Simulation summary

HSE06 on r²SCAN geometries run on GaAs (F-43m), Be on Ga's site at the Ga core of the Lomer edge dislocation, Burgers vector 1/2⟨110⟩, line along ⟨110⟩, glide plane (001), core structure: 5/7 ring, one defect per 16.0 Å of line (remark: not checked against measurements; includes the potential of a charged line, which depends on the cell; the crystal between the cell's cores is strongly sheared) finished: (+1/-1) transition level above the bulk valence band maximum for the defect at the dislocation core = 0.55 eV